Task: estimate the r2SCAN result for interstitial Sb diffusion in ZB indium(III) phosphide (path: the lowest for long-range travel, charge +1).
Answer: E_mig 1.05 eV

Task: estimate the r2SCAN result for vacancy-mediated Os diffusion in tantalum mononitride (space group P-6m2, No. 187) (occupying the N lattice site, associated with a missing N atom) (remark: not checked against measurements; activation energies built on it missed their lab check).
Answer: migration energy in the (001) plane 4.17 eV, Em (3D), upper bound 4.97 eV and energy of the highest solute–vacancy exchange transition state above the lowest-energy solute–vacancy pair 2.11 eV

Q: What does PBEsol give for in-plane migration of the substitutional Si plus Ru-site vacancy pair along the Σ3 (111)[1-10] symmetric tilt boundary of RuAl with the CsCl structure (remark: not checked against measurements; the defect's lowest form includes an antisite, and might come apart; a path might leave an antisite behind)?
A: The energy barrier to migration along [1-10] is 2.15 eV and the energy barrier to migration along [11-2] is 2.15 eV.

Task: estimate the r2SCAN result for diffusion of the interstitial O along the (101) twin boundary in C54 TiSi2 (with a the shortest axis and c the longest) (remark: not checked against measurements).
Answer: energy barrier to migration along [010] 1.11 eV, energy barrier to migration along [-101] 1.03 eV, minimum migration barrier over directions, relative to the bulk value 0.57 eV and migration barrier in the easiest direction minus the bulk's, plus the segregation energy 0.11 eV

Task: estimate the r2SCAN result for interstitial Ta diffusion in niobium(IV) carbide (space group Fm-3m, No. 225) (remark: not checked against measurements).
Answer: migration barrier in all three dimensions 0.59 eV, transition-state solution energy of Ta, highest saddle, vs. elemental bulk Ta 10.61 eV, energy of the true interstitial relative to the lowest-energy configuration, in which it occupies a host site 0.27 eV and activation energy for migration as a true interstitial, with no stop on a host atom's site 0.38 eV

Task: estimate the r2SCAN result for diffusion of the pair of substitutional Al and a vacancy on Si sites in bulk tetragonal WSi2 (remark: this method missed its lab check).
Answer: E_mig 0.67 eV

Task: estimate the PBEsol on r2SCAN geometries result for vacancy-mediated Zr diffusion in dititanium nitride (space group P4_2/mnm, No. 136) (occupying the Ti lattice site, associated with a missing Ti atom) (remark: not checked against measurements; activation energies built on it missed their lab check).
Answer: activation energy for migration in the [001] direction 2.39 eV, Em (3D), upper bound 2.43 eV and energy of the highest solute–vacancy exchange transition state above the lowest-energy solute–vacancy pair 2.01 eV

Task: estimate the PBEsol on r2SCAN geometries result for Mg migration by the interstitial mechanism in ZrN (space group Fm-3m) (remark: not checked against measurements).
Answer: migration barrier in all three dimensions 1.83 eV and transition-state solution energy of Mg, highest saddle, vs. elemental bulk Mg 10.44 eV

Q: What does RPBE on r2SCAN geometries give for vacancy-mediated vanadium diffusion in Ni2Al3 (space group P-3m1, No. 164) (occupying the Ni lattice site, associated with a missing Ni atom) (remark: not checked against measurements; an upper bound; activation energies built on it missed their lab check)?
A: The migration energy in the (001) plane is 2.26 eV, the Em (3D), upper bound is 3.00 eV and the energy of the highest solute–vacancy exchange transition state above the lowest-energy solute–vacancy pair is 1.71 eV.

Task: estimate the r2SCAN result for vacancy-mediated Si diffusion in TiTaN2 (space group I4_1/amd, No. 141) (atomically ordered alloy, impurity substituting for nitrogen and paired with a vacant nitrogen site) (remark: not checked against measurements; activation energies built on it missed their lab check).
Answer: migration energy in the (001) plane 2.62 eV, Em (3D), upper bound 2.65 eV and energy of the highest solute–vacancy exchange transition state above the lowest-energy solute–vacancy pair 2.56 eV

Task: estimate the r2SCAN result for diffusion of the Ni self-interstitial along the coincidence interface of Si-terminated NiSi2(111) with N-terminated TiN(111) (coincidence-site match of 7:12 surface cells, θ = 10.9°, TiN strain -2.8%, -2.8%) (remark: this method missed its lab check; an idealized interface).
Answer: energy barrier to migration along [-101] 1.30 eV and energy barrier to migration along [1-21] 1.30 eV

Q: What does optB86b-vdW on r2SCAN geometries give for interstitial Au diffusion in Ta4N3 (space group I4/mmm, No. 139) (ordered-vacancy NaCl-type structure) (remark: not checked against measurements; a lower path may be missing)?
A: The migration energy in the (001) plane is 4.33 eV, the Em (3D), upper bound is 4.74 eV and the transition-state solution energy of Au, highest saddle, vs. elemental bulk Au is 10.12 eV.

Q: What does r2SCAN give for vacancy-mediated Cd diffusion in ditantalum carbide (space group P-3m1, No. 164) (occupying the Ta lattice site, associated with a missing Ta atom) (remark: not checked against measurements; activation energies built on it missed their lab check)?
A: The migration energy in the (001) plane is 4.02 eV, the Em (3D), upper bound is 6.43 eV and the energy of the highest solute–vacancy exchange transition state above the lowest-energy solute–vacancy pair is 2.26 eV.

Q: What does r2SCAN give for Re migration by the vacancy mechanism in Ta (space group Im-3m) (path: the lowest for long-range travel, on Ta's site, paired with a vacancy of Ta)?
A: The E_mig is 2.12 eV.

Task: estimate the RPBE result for diffusion of the Ni vacancy in bulk Pnma NiSi (remark: the same calculation in r2SCAN missed its lab check).
Answer: E_mig 1.83 eV

Q: What does r2SCAN give for interstitial In diffusion in theta-aluminium oxide (space group C2/m, No. 12) (path: the lowest for long-range travel along one line, charge +1) (remark: not checked against measurements)?
A: The E_mig is 1.00 eV.

Task: estimate the optB86b-vdW on r2SCAN geometries result for vacancy-mediated Mg diffusion in molybdenum mononitride (space group Pnma, No. 62) (replacing molybdenum, paired with a molybdenum vacancy, with b < c < a) (remark: not checked against measurements; the perfect host can distort, which makes this less sure; a structure wasn't relaxed in its final electronic state; activation energies built on it missed their lab check).
Answer: activation energy for migration in the [010] direction 3.08 eV, in-plane (100) migration barrier, upper bound 3.22 eV, Em (3D), upper bound 3.65 eV and energy of the highest solute–vacancy exchange transition state above the lowest-energy solute–vacancy pair 1.52 eV

Task: estimate the r2SCAN result for the Ni–vacancy pair moving on the Ta sublattice in rock-salt tantalum monocarbide (space group Fm-3m, No. 225) (path: the lowest for long-range travel) (remark: not checked against measurements).
Answer: E_mig 3.69 eV

Task: estimate the PBEsol on r2SCAN geometries result for interstitial Au diffusion in rhodium monosilicide (space group Pnma, No. 62) (b is the shortest and c the longest lattice vector) (remark: not checked against measurements).
Answer: activation energy for migration in the [010] direction 0.84 eV, migration barrier in all three dimensions 1.64 eV and transition-state solution energy of Au, highest saddle, vs. elemental bulk Au 4.71 eV

Q: What does PBEsol on r2SCAN geometries give for interstitial In diffusion in niobium mononitride (space group P-6m2, No. 187) (remark: not checked against measurements)?
A: The migration barrier in all three dimensions is 2.76 eV and the transition-state solution energy of In, highest saddle, vs. elemental bulk In is 16.77 eV.

Q: What does PBEsol give for diffusion of the interstitial F in bulk Al3Sc (remark: the same calculation in r2SCAN missed its lab check)?
A: The E_mig is 0.50 eV.

Task: estimate the HSE06 on r2SCAN geometries result for vacancy-mediated W diffusion in hafnium monocarbide (space group Fm-3m, No. 225) (occupying the Hf lattice site, associated with a missing Hf atom) (remark: not checked against measurements; a lower path may be missing; a hybrid on so coarse a k-mesh is unreliable in a metal; activation energies built on it missed their lab check).
Answer: migration barrier in all three dimensions 6.54 eV and energy of the highest solute–vacancy exchange transition state above the lowest-energy solute–vacancy pair 6.54 eV

Task: estimate the r2SCAN result for diffusion of the pair of substitutional P and a vacancy on Si sites along the (103)[010] symmetric tilt grain boundary in C11b MoSi2 (remark: not checked against measurements).
Answer: energy barrier to migration along [010] 1.80 eV, energy barrier to migration along [-301] 2.26 eV, minimum migration barrier over directions, relative to the bulk value 0.94 eV and migration barrier in the easiest direction minus the bulk's, plus the segregation energy -0.52 eV

Task: estimate the RPBE result for diffusion of the interstitial C along the coherent interface of C54 TiSi2(001) with O-terminated α-quartz SiO2(0001) (matched at 1:1 surface cells, rotated by 0.1°, SiO2 strained by -2.9% and -3.4%, with a the shortest axis and c the longest) (remark: the same calculation in r2SCAN missed its lab check; an idealized interface).
Answer: energy barrier to migration along [110] 1.94 eV, Em (in-plane, ⊥ [110]) 1.94 eV, minimum migration barrier over directions, relative to the bulk value 1.10 eV and migration barrier in the easiest direction minus the bulk's, plus the segregation energy -0.66 eV

Task: estimate the HSE06 result for K migration by the interstitial mechanism in alpha-quartz GeO2 (space group P3121) (path: the lowest for long-range travel along one line, charge +1) (remark: not checked against measurements).
Answer: E_mig 0.13 eV, ΔVm (> 0 if the migration barrier rises under compression) 2.5 Å^3, slope of migration energy vs. tensile biaxial strain in the (001) plane -16 meV/%, minimum strain derivative of the migration barrier over orientations, uniaxial stress along [100] (tensile strain positive) -68 meV/% and upper limit over orientations of the slope of hopping barrier versus tensile strain, uniaxial loading along [100] 25 meV/%

Task: estimate the PBEsol result for interstitial K diffusion in wurtzite beryllia (path: the lowest for long-range travel within one plane, charge +1) (remark: not checked against measurements).
Answer: E_mig 1.02 eV, ΔVm (> 0 if the migration barrier rises under compression) 0.3 Å^3, slope of migration energy vs. tensile biaxial strain in the (001) plane 226 meV/%, minimum strain derivative of the migration barrier over orientations, uniaxial stress along [100] (tensile strain positive) 75 meV/% and upper limit over orientations of the slope of hopping barrier versus tensile strain, uniaxial loading along [100] 101 meV/%

Task: estimate the PBEsol result for diffusion of the pair of substitutional S and a vacancy on Rh sites along the Σ3 (112)[1-10] symmetric tilt grain boundary in CsCl-type RhAl (remark: not checked against measurements; a path might leave an antisite behind).
Answer: energy barrier to migration along [11-1] 4.03 eV, minimum migration barrier over directions, relative to the bulk value 0.32 eV and migration barrier in the easiest direction minus the bulk's, plus the segregation energy -1.39 eV

Task: estimate the r2SCAN result for diffusion of the interstitial H along the coincidence interface of RuAl(110) with N-terminated TiN(111) (coincidence-site match of 13:21 surface cells, θ = 11.3°, TiN strain 1.7%, -1.2%) (remark: this method missed its lab check; an idealized interface).
Answer: energy barrier to migration along [001] 0.50 eV, energy barrier to migration along [1-10] 0.50 eV, minimum migration barrier over directions, relative to the bulk value 0.31 eV and migration barrier in the easiest direction minus the bulk's, plus the segregation energy 0.04 eV

Task: estimate the PBEsol result for migration of O vacancies along the (100) twin boundary in the monoclinic phase of ZrO2 (q = 0) (remark: the same calculation in r2SCAN missed its lab check; not relaxed in its magnetic state).
Answer: energy barrier to migration along [001] 1.27 eV

Q: What does HSE06 give for interstitial Br diffusion in zinc-blende boron monoarsenide (path: the lowest for long-range travel, charge +1) (remark: an unconfirmed saddle; not checked against measurements)?
A: The E_mig is 1.17 eV, the ΔVm (> 0 if the migration barrier rises under compression) is 1.0 Å^3, the lowest slope of migration energy vs. tensile biaxial strain in the (001) plane among hop orientations is -126 meV/%, the rate of change of the diffusion barrier with equibiaxial tensile strain in the (001) plane, highest value over orientations is 211 meV/%, the minimum strain derivative of the migration barrier over orientations, uniaxial stress along [110] (tensile strain positive) is -62 meV/% and the upper limit over orientations of the slope of hopping barrier versus tensile strain, uniaxial loading along [110] is 108 meV/%.

Q: What does RPBE give for a vacant Pd site at the Si-terminated (100) facet of PdSi (structure type MnP) (unreconstructed surface) (remark: the same calculation in r2SCAN missed its lab check on pure metals' adatoms; its lowest form is Si vacancy plus Si on Pd's site; another, rearranged cut of this plane is lower; this ideal face wouldn't be stable in equilibrium)?
A: The migration energy barrier in the [010] direction is 1.13 eV, the saddle-point energy Esp for jumps parallel to [010], measured from the unreconstructed defect is 0.71 eV, the barrier height for migration crosswise to [010] is 1.21 eV, the hopping barrier across [010] measured from the deepest metastable state on the hop path is 0.95 eV and the height of the saddle point above the unreconstructed defect for motion across [010] is 0.78 eV.

Task: estimate the RPBE result for in-plane migration of the substitutional Nb plus Al-site vacancy pair along the Σ3 (112)[1-10] symmetric tilt boundary of IrAl with the CsCl structure (remark: not checked against measurements).
Answer: energy barrier to migration along [11-1] 3.62 eV